Computed values

Formula  Space group  Case  Functional  Remark  Result  experiment
PbCdSnS$_3$  P3m1  (11$\bar{2}$0)-oriented surface, 4.0 Å film  PBEsol+D3  -  ionisation energy 4.99 eV  -
IrRhZnSn  F-43m  (110) surface, 8.8 Å film  MACE-MPA-0 (machine-learned potential)  -  specific surface energy 1.15 J m-2  -
Zr$_{12}$AlGaO$_2$  R$\bar{3}$  -  r2SCAN  -  volume per atom 19.7 A^3/atom  -
Bi$_2$Te$_2$Se  P2$_1$/m  (010)-oriented surface, 4.3 Å film  HSE06  -  ionisation energy 5.65 eV  -
La$_4$AsTe$_3$  I4/mmm  -  LDA  -  electronic density of states near the Fermi level (within about 0.4 eV) 0.644 states/eV per atom  -
zircon-type lutetium vanadate  I4$_1$/amd  silver replacing vanadium (Ag$_{V}$), 25% Ag  HSE06  -  calculated largest eigenvalue gap in the neighborhood of the Fermi level 2.794 eV; calculated energy gap between occupied and unoccupied states 1.432 eV  undoped LuVO4 (I41/amd): band gap = 3.8 eV (single crystal)
ThCr2Si2-type LaCo$_2$Si$_2$  -  nickel replacing cobalt (Ni$_{Co}$), 1 in 10  r2SCAN  -  substitutional energy -0.49 eV  -
BaAl$_2$S$_4$ (barium aluminum sulfide)  P4/nbm  (100)-oriented surface, 3.8 Å film  HSE06  -  calculated bandgap 3.98 eV  bulk BaAl2S4 (cubic, Pa-3): band gap = 4.1 eV
Ag2CdP2S6  C2/c  sheet, 2 layers  r2SCAN+D3(BJ)  doubtful  orientationally averaged effective hole mass (harmonic average) 1.065 m_0  -
Y$_5$Sn$_3$  I4/mcm  -  PBEsol  -  electronic density of states near the Fermi level (within about 0.4 eV) 1.058 states/eV per atom  -
Mg$_2$Sc$_2$Ag$_3$  R$\bar{3}$m  (0001)-oriented surface, 21.3 Å film  HSE06  -  vacuum work function 3.70 eV  -
MgAg$_3$  P6$_3$/mmc  (0001)-oriented surface, 7.1 Å film  r2SCAN+SOC  -  electronic density of states near the Fermi level (within about 0.2 eV) 0.390 states/eV per atom  -